DFT results

* gaseous V(OiPr), name: isopropoxovanadium: ωB97M-V//ωB97X-D3(BJ) weight of V-centered 4s orbitals in the relaxed anion's excess-electron orbital 78 %, share of the attached electron's orbital in the relaxed anion not accounted for by the isolated atoms' occupied shells 18 %, rms radius of the anion orbital holding the extra electron after geometry relaxation 2.6 Å
* gaseous V(O)H, name: hydridooxovanadium: ωB97M-V//ωB97X-D3(BJ) weight of V-centered 4s orbitals in the relaxed anion's excess-electron orbital 42 %, weight of V-centered 3d orbitals in the relaxed anion's excess-electron orbital 27 %, weight of O-centered 2p orbitals in the relaxed anion's excess-electron orbital 7 %, weight of H-centered 1s orbitals in the relaxed anion's excess-electron orbital 4 %, share of the attached electron's orbital in the relaxed anion not accounted for by the isolated atoms' occupied shells 19 %, rms radius of the anion orbital holding the extra electron after geometry relaxation 1.9 Å